{"formula": "Mo4S3Se4Te", "sg": "P3m1", "case": "neutral S vacancy (site 1 of 3), 48-atom cell", "xc": "HSE06", "remark": "doubtful: the step to a band edge, which was taken from another method's bands, may not hold here", "calculated HOMO-LUMO energy gap ΔEHL [eV]": 0.000}